Computed values

Calculations on a two-dimensional (2D) nanosheet of TaSnTe4 (in-plane strain: +1%, biaxial) with PBEsol yield a mean distance to the nearest neighbour of 2.808 Å, a height between the outermost atoms of 3.438 Å, a shortest distance from Sn to its first shell of neighbours of 2.971 Å and a longest distance from Sn to its first shell of neighbours of 3.024 Å.

With PBEsol, we obtain for cadmium metastannate [C2/m] a formation energy of -1.42 eV per atom.

With PBE, we obtain for a sheet of ZrSn3S8 (+1.5% uniaxial strain in its plane, at right angles to a shortest lattice vector) a hole mass (harmonic mean over directions) of 0.376 m_e, an energy relative to the unstrained cell of 1.351 meV/atom and a uniaxial stress, positive in tension of 0.848 N/m.

Experimentally, unstrained YTaO4 (phase not stated) has an optical gap of 5.0 eV (luminescence excitation spectrum). With r2SCAN, we obtain for YTaO4 [P-4m2] (on the lattice of InTaO4) a theoretical band gap of 2.89 eV.